First-principles data

* Nb4P2O in P-6m2, at a pressure of 4 GPa: PBEsol cell parameter a 3.451 Å, length of lattice vector c 10.23 Å, crystal density 7.075 g/cm3, mean nearest-neighbor separation 2.242 Å, d_min(O–first shell) 1.992 Å, first-shell O bond distance (max.) 2.135 Å
* Co2SSb2O in Pm, biaxially strained by +1.5% in the (010) plane: PBE cell parameter a 4.771 Å, cell length b 3.522 Å, length of lattice vector c 5.807 Å, crystal density 6.969 g/cm3, mean nearest-neighbor separation 2.231 Å, d_min(S–first shell) 2.235 Å
* elpasolite LaLiCs2I6: PBE cell parameter a 12.32 Å, crystal density 4.163 g/cm3, mean nearest-neighbor separation 3.293 Å; vs lab value: LaLiCs2I6 (elpasolite, Fm-3m): density 4.3 g/cm³ (approximate value, Ce-doped)
* NaCl-type LaTe: PBE cell parameter a 6.488 Å, crystal density 6.482 g/cm3, mean nearest-neighbor separation 3.244 Å; vs lab value: a = 6.43 Å (NaCl structure, X-ray powder diffraction), density 6.68 g/cm³ (cubic, theoretical density)
* BiSb3Se3Te3 in R3m, biaxially strained by +1.6% in the (001) plane: PBE+D3(BJ) cell parameter a 4.248 Å, length of lattice vector c 56.86 Å, crystal density 6.698 g/cm3, mean nearest-neighbor separation 2.965 Å, d_min(Sb–first shell) 2.858 Å, first-shell Sb bond distance (max.) 3.182 Å
* Zn4Te2SSe in Amm2, at a pressure of 6 GPa: PBEsol cell parameter a 3.989 Å, cell length b 7.984 Å, length of lattice vector c 11.19 Å, crystal density 5.851 g/cm3, mean nearest-neighbor separation 2.376 Å, d_min(Te–first shell) 2.516 Å
* TiZrSrBaO6 in Pmmm, ε_[010] = -2.4%, uniaxial: PBE cell parameter a 4.137 Å, cell length b 5.632 Å, length of lattice vector c 5.816 Å, crystal density 5.637 g/cm3, mean nearest-neighbor separation 2.164 Å, d_min(Sr–first shell) 2.816 Å
* Cr2La2SrO7 in I4/mmm: PBE+U cell parameter a 3.947 Å, length of lattice vector c 20.31 Å
* Ti2SrBaO6 in R3m, biaxially strained by +1% in the (0001) plane: PBEsol cell parameter a 5.640 Å, length of lattice vector c 13.66 Å, crystal density 5.518 g/cm3, mean nearest-neighbor separation 2.060 Å, d_min(Ti–first shell) 1.894 Å, first-shell Ti bond distance (max.) 2.086 Å
* ordered Si0.5Sn0.5 in R3m: PBEsol cell parameter a 4.235 Å, length of lattice vector c 93.57 Å, crystal density 4.527 g/cm3, mean nearest-neighbor separation 2.593 Å, minimum pair distance r_min around Sn sites 2.591 Å
* ZnCdBi4O12 in Pm, +1.6% biaxial strain in the (100) plane: PBE cell parameter a 5.457 Å, cell length b 8.194 Å, length of lattice vector c 5.945 Å, crystal density 7.531 g/cm3, mean nearest-neighbor separation 2.136 Å, d_min(Zn–first shell) 2.063 Å
* Al3Ga3P5As in P3m1, biaxially strained by +1% in the (0001) plane: PBEsol cell parameter a 3.909 Å, length of lattice vector c 19.05 Å, crystal density 3.425 g/cm3, mean nearest-neighbor separation 2.380 Å, d_min(Al–first shell) 2.375 Å, first-shell Al bond distance (max.) 2.421 Å
* Ag3TlSe2 in C2/m: r²SCAN cell parameter a 16.49 Å, cell length b 4.330 Å, length of lattice vector c 8.863 Å, crystal density 7.931 g/cm3, mean nearest-neighbor separation 2.748 Å, lattice parameter β (conventional cell) 114.8 degrees
* WNbO4 in Cmmm: PBE cell parameter a 7.035 Å, cell length b 7.101 Å, length of lattice vector c 2.799 Å, crystal density 8.095 g/cm3, mean nearest-neighbor separation 2.009 Å, d_min(W–first shell) 1.973 Å
* ordered Ga0.625Al0.375N in P3m1: r²SCAN cell parameter a 3.153 Å, length of lattice vector c 20.46 Å, crystal density 5.104 g/cm3, mean nearest-neighbor separation 1.914 Å
* Mg3Mn4O7 in Immm, -2.4% biaxial strain in the (100) plane: PBEsol cell parameter a 3.104 Å, cell length b 4.158 Å, length of lattice vector c 20.97 Å, crystal density 4.965 g/cm3, mean nearest-neighbor separation 2.080 Å, d_min(Mg–first shell) 2.079 Å